Simulation summary

crystal, case, method, remark, "effective phonon energy at charge +1, +1/0 configuration coordinate [meV]", energy released on relaxing charge state 0 from the equilibrium geometry of charge state +1 to its own [eV], Huang–Rhys S of the final charge state 0 after a vertical transition at the geometry of charge state +1, "effective phonon energy at charge 0, +1/0 configuration coordinate [meV]", FWHM at 0 K of the luminescence from electron capture by a centre of charge +1 [eV]
diamond cubic silicon, "complex formed by substitutional S and substitutional Pt, overall spin moment 1 μB when the defect charge is +1, 2 μB when it is 0", r2SCAN, the spin is unsure; such values missed their lab check, 21, 0.10, 4.4, 22, 0.10